GGA-PBEsol run on β-cristobalite SiO2 [I-42d], +1% biaxial strain in the (001) plane finished: mh* (harmonic average over directions) = 2.819 m0, strain energy per atom = 0.225 meV/atom, mean biaxial stress (tension positive) = 0.393 GPa
GGA-PBEsol run on Al₃PAsSb [#44] finished: mh* (harmonic average over directions) = 0.239 m0, isotropic shear modulus μ (Hill approximation) = 36.41 GPa, aggregate Young's modulus Y (VRH) = 92.90 GPa, Poisson's ratio from the Hill-averaged bulk and shear moduli = 0.276, empirical Vickers hardness estimate = 5.498 GPa
GGA-PBEsol run on AlB2N3 [I-4m2], +1% biaxial strain in the (100) plane (remark: doubtful) finished: mh* (harmonic average over directions) = 0.780 m0
GGA-PBEsol run on Cs₃Bi [#225] finished: mh* (harmonic average over directions) = 0.613 m0
PBE+D3(BJ) run on GaB3P4 [P-43m] finished: mh* (harmonic average over directions) = 0.246 m0
GGA-PBEsol run on rhombohedral perovskite KNbO₃ (remark: doubtful) finished: mh* (harmonic average over directions) = 1.669 m0
GGA-PBEsol run on cubic BaF₂ [#225], at 5 GPa (remark: doubtful) finished: mh* (harmonic average over directions) = 3.220 m0
GGA-PBE run on AlBN₂ [#156], -2.25% uniaxial strain along [1-100], other dimensions held finished: mh* (harmonic average over directions) = 0.844 m0, strain energy per atom = 6.194 meV/atom, σ (uniaxial, tension positive) = -10.32 GPa
DFT-LDA run on HfSiC₂ [#156], +1% uniaxial strain along [1-100] finished: mh* (harmonic average over directions) = 1.032 m0, strain energy per atom = 0.807 meV/atom, σ (uniaxial, tension positive) = 2.078 GPa
GGA-PBE run on BAl₂As₂Sb [#119] (remark: doubtful: the gap is so narrow that the bands may be inverted) finished: mh* (harmonic average over directions) = 0.336 m0
AM05 run on CuAu-ordered In₀.₅Ga₀.₅P [#115], -2% biaxial strain in the (001) plane finished: mh* (harmonic average over directions) = 0.175 m0, strain energy per atom = 6.669 meV/atom, mean biaxial stress (tension positive) = -2.365 GPa
vdW-DF-C09 run on LiBiSe₂ [#166] finished: mh* (harmonic average over directions) = 0.454 m0
AM05+SOC run on CdTe, -1% biaxial strain in the (110) plane finished: mh* (harmonic average over directions) = 0.095 m0, strain energy per atom = 1.456 meV/atom, mean biaxial stress (tension positive) = -0.650 GPa; vs experiment: unstrained CdTe (F-43m): hole mass = 0.63 m_e
GGA-PBEsol run on YAlN₂ [#129] (remark: doubtful: the gap is so narrow that the bands may be inverted) finished: mh* (harmonic average over directions) = 0.398 m0
r²SCAN run on beta-NaN₃, at 10 GPa finished: mh* (harmonic average over directions) = 1.669 m0
GGA-PBEsol run on wurtzite AlAs [P63mc] finished: mh* (harmonic average over directions) = 0.283 m0, isotropic shear modulus μ (Hill approximation) = 37.99 GPa, aggregate Young's modulus Y (VRH) = 96.97 GPa, C11 = 128.2 GPa, C12 = 50.65 GPa; vs experiment: AlAs (F-43m): shear modulus = 44 GPa, Young's modulus = 116 GPa
GGA-PBE run on Ba₄Se₃O [#221] finished: mh* (harmonic average over directions) = 1.274 m0, isotropic shear modulus μ (Hill approximation) = 23.30 GPa, aggregate Young's modulus Y (VRH) = 58.33 GPa, highest Gamma-point phonon wavenumber of the calculated cell = 135.1 1/cm, Poisson's ratio from the Hill-averaged bulk and shear moduli = 0.252, isotropic aggregate VP = 3.780 km s⁻¹
r2SCAN+D3(BJ) run on CsCl-type CsBr [#221], at 2 GPa finished: mh* (harmonic average over directions) = 1.010 m0
GGA-PBE run on ScTaO4 [I-4m2] finished: mh* (harmonic average over directions) = 1.805 m0
LAK run on MgO, -0.8% uniaxial strain along [001] finished: mh* (harmonic average over directions) = 0.916 m0, strain energy per atom = 0.585 meV/atom, σ (uniaxial, tension positive) = -2.267 GPa
DFT-LDA run on InI [Cmcm] finished: mh* (harmonic average over directions) = 0.172 m0
GGA-PBEsol run on ordered ZnS₀.₅Te₀.₅ [#156], at 2 GPa (remark: doubtful: the gap is so narrow that the bands may be inverted) finished: mh* (harmonic average over directions) = 0.234 m0
WC run on B1 CaS, -1.2% uniaxial strain along [001] finished: mh* (harmonic average over directions) = 0.470 m0
GGA-PBEsol run on Na₃AgBr₄ [#221] (remark: doubtful) finished: mh* (harmonic average over directions) = 0.554 m0
GGA-PBEsol run on K2PtBr4 [P4/mmm], -2% biaxial strain in the (001) plane finished: mh* (harmonic average over directions) = 3.108 m0, strain energy per atom = 2.715 meV/atom, mean biaxial stress (tension positive) = -0.655 GPa
MS2 run on ordered Mg₀.₅Zn₀.₅Te [#115], +1% biaxial strain in the (001) plane finished: mh* (harmonic average over directions) = 0.327 m0
DFT-LDA run on CaMg2Sb2 [P-3m1] finished: mh* (harmonic average over directions) = 0.201 m0
PW91 run on InP, +1% biaxial strain in the (111) plane (remark: doubtful: the gap is so narrow that the bands may be inverted) finished: mh* (harmonic average over directions) = 0.077 m0; vs experiment: unstrained InP (F-43m): hole mass = 0.56 m_e (300 K)
AM05 run on La₂Se₂S [#164] finished: mh* (harmonic average over directions) = 0.385 m0
GGA-PBEsol run on cubic perovskite KMgF₃ (remark: doubtful) finished: mh* (harmonic average over directions) = 2.450 m0
GGA-PBEsol run on half-Heusler TiNiGe [#216] finished: mh* (harmonic average over directions) = 0.877 m0, isotropic shear modulus μ (Hill approximation) = 90.42 GPa, aggregate Young's modulus Y (VRH) = 228.3 GPa, C11 = 263.9 GPa, C12 = 108.2 GPa
GGA-PBEsol run on hexagonal Li₃P, +1% biaxial strain in the (11-20) plane finished: mh* (harmonic average over directions) = 0.611 m0, isotropic shear modulus μ (Hill approximation) = 34.17 GPa, aggregate Young's modulus Y (VRH) = 79.19 GPa, strain energy per atom = 0.730 meV/atom, mean biaxial stress (tension positive) = 0.993 GPa